DFT results

## surface reaction SiH₂I₂* → SiH₂I* + I* over IrSi(011), Si-terminated, axes b < a < c, with a preadsorbed Si density of 7.6 per nm², surface cell area 1.57 nm²
harmonic transition-state theory on r2SCAN+rVV10//rev-vdW-DF2 results
remark: the same calculation in rev-vdW-DF2 missed its lab check on clean surfaces' barriers; the surface itself rearranges; DFT didn't follow the whole path
log10 of the reverse reaction rate per site in s⁻¹ at unit coverages and 300 °C: 0.2

## the reaction SiH3CH3* → CH3* + SiH3* on Si-terminated tetragonal MoSi2(112) precovered with 5.6 I per nm², 1.24 nm² cell
harmonic transition-state theory on r2SCAN+rVV10//rev-vdW-DF2 results
remark: the same calculation in rev-vdW-DF2 missed its lab check on clean surfaces' barriers; the barrier may be far too high, as the path may not begin at the reactant's lowest pose; the surface itself rearranges; the layer rearranges into a higher form than its reference, and a lower one may exist; the search may have missed a lower arrangement of the layer
log10(s_r) at 300 °C, with s_r the reactive sticking coefficient without blocking by the layer: -21.3

## CH₂CHCHCH₂* + O* → CH₂CHCHCH* + OH* on Ir(100)
optB88-vdW//rev-vdW-DF2 results
remark: the same calculation in rev-vdW-DF2 missed its lab check
E_act vs. separately adsorbed reactants: 1.10 eV

## CoSi₂(001)/Pca2_1-Hf₀.₅Zr₀.₅O₂(001)/CoSi₂(001) junction in short circuit with Si termination of both electrodes, 8 cation planes thick, ordered alloy, fluorite-type CoSi2 strained to fit the film, abrupt single-domain model, polarization counted from cubic fluorite, with 1/2 O removed and 1/2 F added for each outermost cation at its top interface, polarized toward the top interface, planes counted from the interface that the polarization points away from
r2SCAN+rVV10 results
remark: not checked against measurements; the electrode is strained by up to 5.1%
avg. cation Bader charge, cation plane no. 1: 2.59 e
avg. cation Bader charge, cation plane no. 2: 2.67 e
avg. cation Bader charge, cation plane no. 3: 2.67 e
avg. cation Bader charge, cation plane no. 4: 2.67 e
avg. cation Bader charge, cation plane no. 5: 2.67 e
avg. cation Bader charge, cation plane no. 6: 2.67 e

## rutile O₂Ti (P4₂/mnm), Hg-on-Ti substitution (Hg_{Ti}), spin magnetic moments of 0 and 1 μB in charge states +2 and +1, respectively
hybrid DFT (HSE06) results
remark: one charge is never the lowest (negative U); depends on the cell's size; such energies were too low in their lab check
vertical photoluminescence energy for electron capture at charge +2: 1.43 eV

## initially bare ZrN(100), after replacing 2.4 N per nm² by 3 Cl each, reaction N(surface) + 3/2 Cl2(g) → 3 Cl(surface) + 1/2 N2(g), 0.84 nm² cell
RPBE//r2SCAN+rVV10 results
remark: not checked against measurements
average ΔE of reaction over the coverage range from zero to the present coverage: -4.90 eV

## AlN, Si–vacancy defect pair (Si_{Al}–V_{N}), spin magnetic moments of 0 and 1 μB in charge states 0 and -1, respectively
hybrid DFT (HSE06) results
configuration-coordinate difference ΔQ between the q = 0 and q = -1 equilibrium geometries: 1.54 amu^½ Å
ΔR_max between charge states 0 and -1: 0.16 angstrom

## adsorbate-free β-Si₃N₄(0001), C atom (in C2H5; bonded to 2 H and C, and to Si of the surface; one of 2 alike) of reacted GaEt3 (split into C2H5Ga (on N) and 2 × C2H5 (on Si)), adsorbate coverage of 0.67 per nm²
PBEsol ΔSCF on r2SCAN+rVV10 geometries results
remark: its lab check passed, but had no case like this; the surface is metastable, as it has a lower form; other products may be lower
BE(C 1s) relative to E_vac of the surface prior to adsorption (single-line experimental calibration): 289.24 eV